Computed values

At the LAK on r2SCAN geometries level, a Ga atom (bonded to 4 O; 3.24 Å from the defect) at an O vacancy with one H 2.2 Å away (charge -1; as H on metal; the missing O was bonded to 2 Ga and 1 Zn; the metals nearest to the vacant site are Ga at 1.2 Å, Zn at 1.9 Å, Ga at 2.4 Å, Ga at 2.7 Å and Zn at 3.1 Å) in gallium zinc oxide (amorphous, 2 Ga per 1 Zn) (remark: such values missed their lab check; a learned potential made the glass; metals trap two of the electrons; the sign means little, as η is near 1) shows a C_Q (e²qQ/h) of ⁷¹Ga of -13.9 MHz.
At the HSE06 on r2SCAN geometries level, a Ga atom (with a share of the trapped electrons; neighbours O at 1.90, 1.94 and 1.95 Å; H at 2.07 Å; nearest metal Ga at 2.57 Å; 1.61 Å from the defect) at an O vacancy holding one H (charge -1; as H on metal; the missing O was bonded to 3 Ga; nearest metals Ga at 1.6 Å, Ga at 1.7 Å, Ga at 2.2 Å, Ga at 3.2 Å and Ga at 3.3 Å) in gallium zinc oxide (amorphous, 5 Ga per 1 Zn) (remark: such values missed their lab check; a learned potential made the glass; metals trap two of the electrons) shows a C_Q (e²qQ/h) of ⁷¹Ga of -21.9 MHz and a quadrupole asymmetry parameter η of 0.80.
At the DFT-r2SCAN level, a Ga atom (bonded to 5 O; 3.12 Å from the defect) at interstitial H (charge -1; as H on metal; nearest metals Ga at 1.5 Å, Ga at 2.6 Å, Ga at 2.7 Å, In at 2.8 Å and Ga at 3.1 Å) in amorphous In-Ga oxide (In:Ga = 1:5) (remark: such values missed their lab check; a learned potential made the glass; usually not the lowest form at this charge; includes a lasting rearrangement of the glass) shows a C_Q (e²qQ/h) of ⁷¹Ga of -13.6 MHz and a quadrupole asymmetry parameter η of 0.60.
At the DFT-r2SCAN level, a Ga atom (bonded to 4 O; 3.94 Å from the defect) at interstitial H (charge -1; as a hydroxyl; nearest metals Ga at 2.4 Å, Ga at 2.5 Å, Ga at 2.7 Å, Ga at 2.9 Å and Ga at 3.2 Å) in a-Ga2O3 (remark: such values missed their lab check; a learned potential made the glass; metals trap two of the electrons; includes a lasting rearrangement of the glass) shows a C_Q (e²qQ/h) of ⁷¹Ga of 27.3 MHz and a quadrupole asymmetry parameter η of 0.15.